crystal  symmetry  method  result
monoclinic Sr3NiGa3 intermetallic  C2/m, #12  DFT-r2SCAN  3d orbital population per Ni atom (occupied states) 9.0; Ni 3d-band center vs. EF (occupied states) -1.63 eV; 4s orbital population per Ga atom (occupied states) 1.5; Ga 4s-band center vs. EF (occupied states) -5.91 eV; 4p orbital population per Ga atom (occupied states) 2.7; Ga 4p-band center vs. EF (occupied states) -1.60 eV
monoclinic C10H20Br2GeS4  P2/c, #13  r²SCAN+rVV10  4s orbital population per Ge atom (occupied states) 1.9; centre of gravity of the occupied Ge 4s states with respect to the top of the valence band -6.33 eV; 4p orbital population per Ge atom (occupied states) 1.8; 2p orbital population per C atom (occupied states) 3.2; 1s orbital population per H atom (occupied states) 0.7; centre of gravity of the occupied H 1s states with respect to the top of the valence band -5.89 eV
trigonal cesium thallium protactinium chloride (CsTlPaCl6)  P-31c, #163  r²SCAN+rVV10  5p orbital population per Cs atom (occupied states) 6.0; centre of gravity of the occupied Cs 5p states with respect to the top of the valence band -8.83 eV; 6s orbital population per Tl atom (occupied states) 2.0; centre of gravity of the occupied Tl 6s states with respect to the top of the valence band -5.42 eV; 6p orbital population per Tl atom (occupied states) 0.6; 6d orbital population per Pa atom (occupied states) 2.2
monoclinic C4H4N4O  P2_1/c, #14  r²SCAN+rVV10  2p orbital population per C atom (occupied states) 2.6; centre of gravity of the occupied C 2p states with respect to the top of the valence band -5.62 eV; 1s orbital population per H atom (occupied states) 0.6; centre of gravity of the occupied H 1s states with respect to the top of the valence band -5.93 eV; 2p orbital population per O atom (occupied states) 4.4; centre of gravity of the occupied O 2p states with respect to the top of the valence band -3.64 eV
trigonal Zr4Sb2AsP  P-3m1, #164  DFT-r2SCAN  4d orbital population per Zr atom (occupied states) 3.2; Zr 4d-band center vs. EF (occupied states) -2.72 eV; 5s orbital population per Sb atom (occupied states) 1.5; Sb 5s-band center vs. EF (occupied states) -9.72 eV; 5p orbital population per Sb atom (occupied states) 3.7; Sb 5p-band center vs. EF (occupied states) -2.94 eV
orthorhombic yttrium cobalt germanide (Y6Co2Ge)  Immm, #71  DFT-r2SCAN  4d orbital population per Y atom (occupied states) 2.1; Y 4d-band center vs. EF (occupied states) -1.52 eV; 3d orbital population per Co atom (occupied states) 7.9; Co 3d-band center vs. EF (occupied states) -1.75 eV; 4s orbital population per Ge atom (occupied states) 1.4; Ge 4s-band center vs. EF (occupied states) -8.48 eV
monoclinic lanthanum yttrium iron silicide (LaYFe2Si4)  Pm, #6  DFT-r2SCAN  3d orbital population per Fe atom (occupied states) 7.0; Fe 3d-band center vs. EF (occupied states) -1.98 eV; 3p orbital population per Si atom (occupied states) 2.9; Si 3p-band center vs. EF (occupied states) -3.46 eV
orthorhombic tantalum niobium germanide (TaNbGe)  Fmmm, #69  DFT-r2SCAN  4p orbital population per Ge atom (occupied states) 2.9; Ge 4p-band center vs. EF (occupied states) -4.32 eV
tetragonal ZrGa2Al intermetallic  I-4m2, #119  DFT-r2SCAN  3p orbital population per Al atom (occupied states) 2.0; Al 3p-band center vs. EF (occupied states) -3.41 eV
monoclinic potassium dysprosium chloride (KDy2Cl7)  P2_1/c, #14  r²SCAN+rVV10  3p orbital population per K atom (occupied states) 6.0; centre of gravity of the occupied K 3p states with respect to the top of the valence band -11.22 eV; 5d orbital population per Dy atom (occupied states) 1.7; 3p orbital population per Cl atom (occupied states) 5.5; centre of gravity of the occupied Cl 3p states with respect to the top of the valence band -1.36 eV
orthorhombic magnesium manganese nitride (Mg3MnN4)  Pmn2_1, #31  DFT-r2SCAN  3d orbital population per Mn atom (occupied states) 5.0; Mn 3d-band center vs. EF (occupied states) -4.46 eV; 2p orbital population per N atom (occupied states) 4.5; N 2p-band center vs. EF (occupied states) -3.23 eV
hexagonal strontium silver phosphide (SrAgP)  P6_3/mmc, #194  DFT-r2SCAN  4d orbital population per Ag atom (occupied states) 9.8; centre of gravity of the occupied Ag 4d states with respect to the top of the valence band -5.57 eV; 3p orbital population per P atom (occupied states) 4.7; centre of gravity of the occupied P 3p states with respect to the top of the valence band -2.87 eV